Computed values

a mean-field microkinetic model on RPBE//rev-vdW-DF2 (worse than guessing on published processes) predicts that thermal ALD of Mo on Mo(110) using Mo(CH2CHCHCH2)3 and CH3OH (doses: 10 Pa for 2 s then 100 Pa for 10 s, with 5 s purges) (remark: this model missed its lab check; the precursor already loosens a ligand as it lands; the model has no sink for the precursor's carbon, so any that stays limits growth; no growth of Mo, with solid C favoured; that may be false, as this functional puts deposition too far uphill) has a net Mo deposition per ALD cycle at 200 °C of 0.00 atoms/nm², a net Mo deposition per ALD cycle at 300 °C of 0.00 atoms/nm² and a net Mo deposition per ALD cycle at 400 °C of 0.00 atoms/nm².
a mean-field microkinetic model on r²SCAN+rVV10//rev-vdW-DF2 (worse than guessing on published processes) gives thermal ALD of MoSi2 on the Si-terminated (112) face of MoSi2 in its tetragonal structure (MoOCl4 pulse, then SiH4 pulse, then H2 pulse) (doses: 10 Pa for 2 s then 100 Pa for 10 s then 100 Pa for 10 s, with 5 s purges) (remark: this model missed its lab check; some by-products' volatility is assumed; saturation is unsure, as dense layers rebuild the surface; no growth of MoSi2, with solid SiO2 favoured; that may be false, as this functional puts deposition too far uphill) a net Mo deposition per ALD cycle at 100 °C of 0.00 atoms/nm², a net Si deposition per ALD cycle at 100 °C of 0.00 atoms/nm², a net Mo deposition per ALD cycle at 200 °C of 0.00 atoms/nm², a net Si deposition per ALD cycle at 200 °C of 0.00 atoms/nm², a net Mo deposition per ALD cycle at 300 °C of 0.00 atoms/nm² and a net Si deposition per ALD cycle at 300 °C of 0.00 atoms/nm².
a mean-field microkinetic model on optB88-vdW//rev-vdW-DF2 (worse than guessing on published processes) predicts that thermal ALD of Mo3Si on Si-terminated Mo3Si(110) using MoCl4 and then SiH3N(CH3)2 (doses: 10 Pa for 2 s then 100 Pa for 10 s, with 5 s purges) (remark: this model missed its lab check; some by-products' volatility is assumed; saturation is unsure, as dense layers rebuild the surface; self-limited growth, off the film's composition, with solid C favoured; the amount may depend on the film's assumed reach) has a net Mo deposition per ALD cycle at 200 °C of 13 atoms/nm², a net Si deposition per ALD cycle at 200 °C of 26 atoms/nm², a net Mo deposition per ALD cycle at 300 °C of 19 atoms/nm², a net Si deposition per ALD cycle at 300 °C of 39 atoms/nm², a net Mo deposition per ALD cycle at 400 °C of 18 atoms/nm² and a net Si deposition per ALD cycle at 400 °C of 36 atoms/nm².